With r2SCAN, we obtain for Ca2Pd2Bi [P4/mbm] a ΔEf of -0.7 eV/atom.
Calculations on Zr5Ga4 [P63/mcm] with PBEsol yield a ΔEf of -0.6 eV/atom.
Calculations on PaPb3 [Pm-3m, cubic] with r2SCAN yield a ΔEf of -0.1 eV/atom.
Calculations on AgSnTe2 [P4/mmm, tetragonal] with r2SCAN+rVV10 yield a ΔEf of -0.1 eV/atom.
With r2SCAN, we obtain for NaInSi2O6 clinopyroxene a ΔEf of -2.6 eV/atom.
With r2SCAN, we obtain for Mg2HgTe3 [P3m1, trigonal] a ΔEf of -0.8 eV/atom.
With r2SCAN+U, we obtain for Li5VSi2O8 [C2] a ΔEf of -2.7 eV/atom.
With HSE06, we obtain for SrPrVO4 [I4mm, tetragonal] a ΔEf of -3.1 eV/atom.
With r2SCAN, we obtain for Sr2Fe(CN)2 [Ibam, orthorhombic] a ΔEf of -0.6 eV/atom.
With r2SCAN, we obtain for Cu2CdGeTe2S2 [C2, monoclinic] a ΔEf of -0.3 eV/atom.
Calculations on KTbTe4 [P4/nbm, tetragonal] with r2SCAN yield a ΔEf of -1.1 eV/atom.
Calculations on Y4ZrSi3 [P-31m] with r2SCAN yield a ΔEf of -0.8 eV/atom.
With r2SCAN, we obtain for SrMg2Au4 [I4/mmm, tetragonal] a ΔEf of -0.7 eV/atom.
With r2SCAN+rVV10, we obtain for CaCuSeF [P4/nmm] a ΔEf of -2.2 eV/atom.
Calculations on HfZn [Pm-3m] with r2SCAN+rVV10 yield a ΔEf of -0.2 eV/atom.
With r2SCAN, we obtain for AlB2-type YB2 [P6/mmm] a ΔEf of -0.6 eV/atom.